CNb$_{2}$O in P$\bar{6}$m2, #187, shear strain of +4.5% between the [11$\bar{2}$0] and [1$\bar{1}$00] directions by DFT-PBE → mean distance to the nearest neighbour 2.234 Å, shortest distance from O to its first shell of neighbours 2.281 Å, longest distance from O to its first shell of neighbours 2.323 Å
SbScSe$_{2}$Te, two-dimensional crystal by DFT-PBEsol → mean distance to the nearest neighbour 2.754 Å, height between the outermost atoms 6.726 Å, lattice constant a 4.019 Å, mean distance from the Sc site to its 6 nearest neighbours 2.816 Å
MoNbO$_{4}$, two-dimensional crystal, +2.4% in-plane biaxial strain by DFT-PBEsol → mean distance to the nearest neighbour 2.050 Å, height between the outermost atoms 2.342 Å, shortest distance from Nb to its first shell of neighbours 2.065 Å, longest distance from Nb to its first shell of neighbours 2.093 Å
Sc2GaN3 in Immm, on the lattice of Sc2InN3 by DFT-PBEsol → mean distance to the nearest neighbour 2.250 Å, mean distance from the Ga site to its 6 nearest neighbours 2.254 Å
eta-Cu$_{2}$In in P6$_{3}$/mmc, #194, with the lattice vectors of Ni$_{2}$In by DFT-PBE → mean distance to the nearest neighbour 2.539 Å, mean distance from the Cu site to its first shell of neighbours 2.750 Å
zinc metagermanate (ZnGeO$_{3}$) in C2/m, #12, with the lattice vectors of ZnSnO$_{3}$ by DFT-PBE → mean distance to the nearest neighbour 1.925 Å, mean distance from the Ge site to its 6 nearest neighbours 2.053 Å
Li$_{2}$PbSn in Fm$\bar{3}$m, #225, shear strain of +4.5% between the [110] and [001] directions by DFT-PBE → mean distance to the nearest neighbour 2.971 Å, shortest distance from Li to its first shell of neighbours 2.967 Å, longest distance from Li to its first shell of neighbours 3.117 Å
CdInAlO4 in R3m, +2.25% shear strain between [11-20] and [0001] by DFT-PBE → mean distance to the nearest neighbour 2.018 Å, shortest distance from Cd to its first shell of neighbours 2.177 Å, longest distance from Cd to its first shell of neighbours 2.192 Å
In4Sb3P in P-43m, on the lattice of In4Sb3As by DFT-PBE → mean distance to the nearest neighbour 2.753 Å, mean distance from the P site to its 4 nearest neighbours 2.678 Å
STe$_{2}$Y$_{2}$, two-dimensional crystal by DFT-PBE → mean distance to the nearest neighbour 2.959 Å, height between the outermost atoms 6.804 Å, lattice constant a 4.194 Å, mean distance from the Y site to its 6 nearest neighbours 2.959 Å
HfN$_{2}$Zr in C2/m, #12, -3.6% strain along the [010] axis, no transverse cell relaxation by DFT-PBE → mean distance to the nearest neighbour 2.221 Å, shortest distance from Zr to its first shell of neighbours 2.238 Å, longest distance from Zr to its first shell of neighbours 2.299 Å
B$_{3}$Ga$_{2}$N$_{6}$Sb in P3m1, #156, with the lattice vectors of Ga$_{2}$AlB$_{3}$N$_{6}$ by DFT-PBE → mean distance to the nearest neighbour 1.663 Å, mean distance from the Sb site to its 4 nearest neighbours 2.111 Å
Ni$_{3}$O$_{4}$ spinel, shear strain of +2.4% between the [001] and [110] directions by DFT-PBEsol → mean distance to the nearest neighbour 1.889 Å, shortest distance from O to its first shell of neighbours 1.873 Å, longest distance from O to its first shell of neighbours 1.930 Å
MnBi2Se4, sheet by DFT-PBEsol → mean distance to the nearest neighbour 2.766 Å, height between the outermost atoms 10.02 Å, lattice constant a 4.019 Å, mean distance from the Se site to its 3 nearest neighbours 2.758 Å
TiHf2O6 in C222, +2.4% shear strain between [100] and [010] by DFT-PBEsol → mean distance to the nearest neighbour 1.864 Å, shortest distance from O to its first shell of neighbours 1.804 Å, longest distance from O to its first shell of neighbours 1.945 Å
OSeTeY$_{2}$ in R3m, #160, with the lattice vectors of Bi$_{2}$OSeTe by PBE+D3(BJ) → mean distance to the nearest neighbour 2.677 Å, mean distance from the Y site to its first shell of neighbours 2.743 Å
germanium selenide (GeSe), two-dimensional crystal, -3% in-plane biaxial strain by DFT-PBEsol → mean distance to the nearest neighbour 2.518 Å, height between the outermost atoms 2.719 Å, shortest distance from Ge to its first shell of neighbours 2.518 Å, longest distance from Ge to its first shell of neighbours 2.664 Å
low quartz (silica), (10$\bar{1}$0) in-plane biaxial strain of +2.4%, no out-of-plane cell relaxation by DFT-PBE → mean distance to the nearest neighbour 1.637 Å, shortest distance from Si to its first shell of neighbours 1.636 Å, longest distance from Si to its first shell of neighbours 1.641 Å
GeO$_{4}$Si in Ima2, #46, with the lattice vectors of SnSiO$_{4}$ by DFT-PBE → mean distance to the nearest neighbour 1.715 Å, mean distance from the Ge site to its 4 nearest neighbours 1.798 Å
HgCd2Zn2S5 in R3m, +3% biaxial strain in the (0001) plane, other dimensions held by DFT-PBE → mean distance to the nearest neighbour 2.485 Å, shortest distance from Cd to its first shell of neighbours 2.579 Å, longest distance from Cd to its first shell of neighbours 2.593 Å
CaMoO$_{8}$SrW in I$\bar{4}$, #82, (001) in-plane biaxial strain of +3%, no out-of-plane cell relaxation by DFT-PBE → mean distance to the nearest neighbour 1.929 Å, shortest distance from Sr to its first shell of neighbours 2.600 Å, longest distance from Sr to its first shell of neighbours 2.729 Å
MoN$_{2}$Ti in P$\bar{3}$m1, #164, (0001) in-plane biaxial strain of +1.5%, no out-of-plane cell relaxation by DFT-PBE → mean distance to the nearest neighbour 2.165 Å, shortest distance from Ti to its first shell of neighbours 2.150 Å, longest distance from Ti to its first shell of neighbours 2.150 Å
PtSbSr in P$\bar{6}$m2, #187, with the lattice vectors of BaPtSb by DFT-PBEsol → mean distance to the nearest neighbour 2.935 Å, mean distance from the Sr site to its 12 nearest neighbours 3.567 Å
Mo2Se3Te in P3m1, +2.4% biaxial strain in the (0001) plane, other dimensions held by PBE+D3(BJ) → mean distance to the nearest neighbour 2.580 Å, shortest distance from Te to its first shell of neighbours 2.714 Å, longest distance from Te to its first shell of neighbours 2.715 Å
HfNi$_{2}$Sn$_{2}$Ti in Pmn2$_{1}$, #31, (100) in-plane biaxial strain of +4.5%, no out-of-plane cell relaxation by DFT-PBE → mean distance to the nearest neighbour 2.658 Å, shortest distance from Hf to its first shell of neighbours 2.665 Å, longest distance from Hf to its first shell of neighbours 2.764 Å
AgAuHg$_{2}$ in Pmm2, #25, (001) in-plane biaxial strain of -2.25%, no out-of-plane cell relaxation by DFT-PBEsol → mean distance to the nearest neighbour 2.879 Å, shortest distance from Ag to its first shell of neighbours 2.876 Å, longest distance from Ag to its first shell of neighbours 3.019 Å
Ge$_{2}$Sc$_{2}$Te$_{5}$ in P$\bar{3}$m1, #164, -3.6% strain along the [0001] axis, no transverse cell relaxation by rev-vdW-DF2 → mean distance to the nearest neighbour 2.896 Å, shortest distance from Te to its first shell of neighbours 2.830 Å, longest distance from Te to its first shell of neighbours 3.034 Å
In2GaAlSe6, nanosheet, under an in-plane biaxial strain of +1.5% by DFT-PBEsol → mean distance to the nearest neighbour 2.486 Å, height between the outermost atoms 3.569 Å, shortest distance from Se to its first shell of neighbours 2.338 Å, longest distance from Se to its first shell of neighbours 2.714 Å
GeSe$_{6}$Sn$_{2}$ in C2/m, #12, (001) in-plane biaxial strain of +2.4%, no out-of-plane cell relaxation by PBE+D3(BJ) → mean distance to the nearest neighbour 2.660 Å, shortest distance from Ge to its first shell of neighbours 2.585 Å, longest distance from Ge to its first shell of neighbours 2.654 Å
Ag2PdSn in P4/nmm, on the lattice of Ag2NiSn by DFT-PBEsol → mean distance to the nearest neighbour 2.737 Å, mean distance from the Pd site to its 12 nearest neighbours 2.816 Å
Li4NaF5 in I4/mmm, +3.38% shear strain between [001] and [100] by DFT-PBEsol → mean distance to the nearest neighbour 1.969 Å, shortest distance from Li to its first shell of neighbours 1.928 Å, longest distance from Li to its first shell of neighbours 2.222 Å
titanium dioxide-II in Pbcn, #60, +1.6% strain along the [001] axis, no transverse cell relaxation by DFT-PBE → mean distance to the nearest neighbour 1.887 Å, shortest distance from Ti to its first shell of neighbours 1.887 Å, longest distance from Ti to its first shell of neighbours 2.130 Å